Calculated properties

At the LC-ωPBE level, an N dangling bond (backed by two Ga and one Al) near the interface of Si3N4 on the polar faces of Al0.25Ga0.75N (1.0 Å into the Al0.25Ga0.75N from interface 2, the N face, (000-1), of Al0.25Ga0.75N against Si3N4, total charge 0, reaction: N• + H2 → N-H + H) (remark: one path at one site in one model; the dangling bond's spin starts on another atom; the bonds that change differ from those named; the released atom ends up bonded, not free; an end point may not be fully relaxed; the path dips below its start; not checked against measurements) shows an initial-state energy on the reaction path, measured from the bare neutral dangling bond and isolated H2 of 0.63 eV.

According to DD-r2SCAN, a substitutional Cu impurity (Cu(Ge)) in Ge-I (total spin moment of 1 μB in the 0 charge state and 2 μB in the -1 charge state) (remark: the spin is unsure; depends on the cell's size; such values missed their lab check) has a vertical luminescence energy for conduction-band electron capture, initial defect charge 0 of 0.53 eV, a vertical absorption energy for exciting an electron from the defect at charge -1 to the conduction band of 0.57 eV, a vertical photoluminescence energy for hole capture at charge -1 of 0.13 eV and a vertical absorption energy for exciting a valence band electron to the defect at charge 0 of 0.18 eV.

According to transition-state theory on rev-vdW-DF2//r2SCAN+rVV10, the reaction RuO4 → RuO3* + O* at a full inhibitor layer of N,N-dimethylaniline (bound by PhNMe2 → C8H10N* + ½ H2; 1.9 per nm²) on clean Ru(0001) (A = 1.57 nm², P = 10 Pa) (remark: not checked against measurements; from a constrained structure, not a true saddle; other bonds change too; the inhibitors move aside, over an unknown barrier; with estimated vibrations) has a log10 of the reaction probability at 250 °C of 0.0.

At the r2SCAN-D4//ωB97X-D3(BJ) level, the unimolecular gas-phase decomposition of CO(OH)2 to HOCO + OH (parent molecule: carbonic acid) (remark: not checked against measurements) shows a bond dissociation energy D_0 of 4.64 eV.

According to a collision-limit estimate on r2SCAN-D4//PBE0-D3(BJ) with Lindemann falloff, the gas-phase reaction Al(iPr-amd)Cl2 → Al(CH3CH(CH3)NC(CH3)NCHCH3)Cl2 + CH3 (iPr-amd: N,N'-diisopropylacetamidinate) (remark: not checked against measurements) has a log10 of the upper limit to the rate constant in s⁻¹ at 300 °C in 100 Pa of N2 of -6.4.

At the RPBE//rev-vdW-DF2 level, molybdenum chloride (MoCl4) (P-31m) (remark: has imaginary modes; open d shells are described poorly without a U; only collinear orders in a small cell were searched) shows a total magnetization per formula unit of 0.00 Bohr magnetons and a maximum on-site magnetic moment of 0.46 Bohr magnetons.

At the r2SCAN+rVV10 level, a surface Mo atom (bonded to H and 10 Mo, and to C of the adsorbate; level with the adsorbate-free surface's top heavy atom; one of 2 alike) beside intact adsorbed RuCp2 on bare Mo(110) (coverage 0.89 per nm²) (remark: partly dissociated, with a bond stretched by over 18%) shows a Mo-H bond distance of 2.12 Å, a smallest bond length d(Mo–Mo) of 2.61 Å, a maximum bond distance r_max(Mo–Mo) of 3.24 Å and a Mo–C(ads) bond length of 2.37 Å.

According to rev-vdW-DF2, the reaction SiC* → C* + Si* on Si-terminated NiSi2(111) (remark: the surface itself rearranges) has a d_TS(C-Si), breaking bond of 2.56 Å, a magnitude of the imaginary vibrational wavenumber at the saddle point, slab kept rigid of 128 cm⁻¹, a net atomic Bader charges summed over the adsorbate in the transition state of -1.63 e and a zero-point energy contribution to the forward activation barrier of -0.02 eV.

At the HSE06 level, a K atom occupying a Ga lattice site (K(Ga)) in beta-Ga2O3 (C2/m) (4i Wyckoff site, 6 O neighbours, mean distance 2.00 Å) (remark: the host's gap may be too narrow) shows a (0/-) acceptor level above the valence band of 0.64 eV and a (0/-) acceptor level below the conduction band of 3.59 eV.

According to rev-vdW-DF2, an adlayer of atomic Cl on N/Ti-terminated TiN(100) (1.07 nm² cell) (remark: not checked against measurements; at best metastable in rev-vdW-DF2; a forced packing, past saturation) has a mean formation energy per adsorbate at 12.1 per nm², against Cl2(g) of -1.52 eV.

According to ωB97M-V/C-PCM//B3LYP-D4, the aqueous oxidation of the Si-H bond of Si(SiH3)3-H (a cluster model of silicon) by H2O2 with HF (one-step oxidation mechanism, with 3 additional explicit waters, etchant as a preformed complex at 1 M) (remark: this method missed its lab check; the change with temperature is unreliable; B3LYP-D4 and ωB97M-V disagree, so the saddle may be misplaced; probably too high, as this functional overestimates saddles with a long O-O bond) has a log10(k_Eyring/s⁻¹) per bond at 80 °C with 1 mol/L pre-associated etchant of -13.5.

At the harmonic transition-state theory on rev-vdW-DF2 level, the reaction CH2CHCH* → C2H2* + CH2* on Ni-terminated δ-Ni2Si(100) (axes b < a < c) (remark: this method missed its lab check on barriers; the surface itself rearranges) shows a log10(k_1/s⁻¹), forward step, T = 200 °C of 0.7, a log10(k_1/s⁻¹), forward step, T = 300 °C of 2.7, a log10(k_1/s⁻¹), forward step, T = 400 °C of 4.2 and a base-10 logarithm of the per-site reverse rate constant in s⁻¹ at 300 °C and unit coverages of 7.2.

At the RPBE level, a 4-atom Co cluster on bare WC(0001), ending in W (lowest form found, unreacted with the surface) (remark: the same calculation in r2SCAN+rVV10 missed its lab check) shows a cluster binding energy per atom vs. separated adatoms on the surface (positive = bound) of 0.07 eV, a detachment energy of one atom to an isolated adatom of 0.00 eV, a per-atom energy with the bulk metal as zero of 0.31 eV, a mean adsorption energy per atom relative to free atoms (positive = exothermic) of 4.04 eV and a fragmentation energy into adsorbed clusters of 2 and 2 atoms of 0.42 eV.

According to r2SCAN + T-matrix and Boltzmann transport, a Ta atom occupying a Zn lattice site (Ta(Zn)) in zinc indium gallium oxide (ZnInGaO4) (R3m) (ordered structure, charge state +3, phonon-carrier scattering neglected, defect concentration 1×10²⁰ cm⁻³, directionally averaged) (remark: this method missed its lab check on dopants that give free carriers; the defect's scattering is probably a little low; the real, disordered material conducts heat much less well) has a phonon thermal conductivity at 200 K of 24.9 W m⁻¹ K⁻¹, a phonon thermal conductivity at 400 K of 12.5 W m⁻¹ K⁻¹ and a phonon thermal conductivity at 600 K of 8.60 W m⁻¹ K⁻¹.

According to r2SCAN with semicore states, a Zn atom (bonded to 4 O at 1.89 to 2.03 Å) in amorphous InGaZnO_x (In/Ga/Zn molar ratio 4/1/1) (melt-quench model no. 2, without defects) (remark: such values missed their lab check; a learned potential made the glass) has a C_Q (e²qQ/h) of ⁶⁷Zn of -21.6 MHz.

At the r2SCAN with semicore states level, an In atom (bonded to 5 O at 2.08 to 2.31 Å) in amorphous In-Ga-Zn oxide (In:Ga:Zn = 5:1:3) (defect-free, quenched sample 3) (remark: such values missed their lab check, which had only other elements; a learned potential made the glass) shows a ¹¹⁵In C_Q of 199 MHz.

At the transition-state theory on HSE06-D3(BJ)//r2SCAN+rVV10 level, the reaction O-H* + Ru(EtCp)2 → O-Ru(EtCp)* + EtCpH (Ru(EtCp)2 = bis(ethylcyclopentadienyl)ruthenium) at a full inhibitor layer of 3-hexyne (bound by hexyne + H* → C6H11*; 2.5 per nm²) on amorphous HfO2 with 6.7 OH/nm² (A = 1.19 nm², P = 10 Pa) (remark: not checked against measurements; from a constrained structure, not a true saddle; one patch of a glass that a learned potential made; with estimated vibrations) shows an activation energy for reaction out of the adsorbed state from the Arrhenius equation at 250 °C of 2.90 eV, a base-10 logarithm of the unimolecular rate constant from the adsorbed state in s⁻¹ at 250 °C of -15.4 and a log10 of the reaction probability at 250 °C of -27.5.

According to r2SCAN on r2SCAN+rVV10 geometries, an O atom (bonded to C and Si; one of 2 alike) of gaseous diethoxy(methyl)silane (SiHMe(OEt)2) (isolated molecule) has a ground-state QTAIM charge of O of -1.39 e and a Bader charge on O in the core-hole state, including the charge of the hole of -0.78 e.

According to r2SCAN+rVV10, the reaction OH* + phenol → OPh* + H2O on amorphous Al2O3 with 7.2 OH per nm² (1.11 nm² cell) (remark: not checked against measurements; one patch of a glass that a learned potential made; the slab has a lower form) has a reaction energy from the separated reactants to the adsorbed products of -0.79 eV.

At the ωB97M-V//ωB97X-D3(BJ) level, gaseous SiH2(PH3) (name: dihydrido(phosphine)silicon) (remark: not checked against measurements) shows a vertical ionisation energy (VIE) of 8.09 eV, an adiabatic ionisation energy of 7.48 eV, an adiabatic electron affinity of 0.06 eV and a VDE of the anion of 0.73 eV.

At the rev-vdW-DF2 level, the band of the Si-O stretch of OH bonded to Si (the 2nd highest in wavenumber of 3 such; one mode per cell) at the reacting site after the step O-SiHCl2* + H2O → O-SiHCl(OH)* + HCl (earlier: SiHCl3 binds at O-H and loses Cl as HCl) on amorphous SiO2 with 4.1 OH/nm² (cell area 1.5 nm²) (remark: one small patch, and a learned potential made the glass; the product may have lower forms) shows a mean length of the bonds involved in the stretch of 1.623 Å.

According to RPBE//r2SCAN+rVV10, the reaction C3H9Si* + H2 → C3H10Si + H* at a full inhibitor layer of (dimethylamino)trimethylsilane (bound by SiMe3(NMe2) → SiC3H9* + C2H6N*; 1.3 per nm²) on bare C54-phase TiSi2(001) (1.57 nm² supercell) (remark: r2SCAN+rVV10 missed its lab check on layers' densities and losses; a higher saddle may lie on the way; the slab has a lower form) has an E_TS relative to the separated reactants of 0.63 eV.

At the r2SCAN-D4//ωB97X-D3(BJ) level, the gas-phase dissociative ionization e⁻ + SiMe3(nPr) → SiMe3 + nPr⁺ (rearranged) + 2 e⁻ (remark: not checked against measurements) shows a thermodynamic threshold energy at 0 K of 10.69 eV.

At the CCSD(T)//ωB97X-D3(BJ) level, gaseous RuS2 (name: ruthenium disulfide) (remark: not checked against measurements; a large triples correction; a ground state's spin is unsure) shows an AIE (cation rearranges) of 8.19 eV.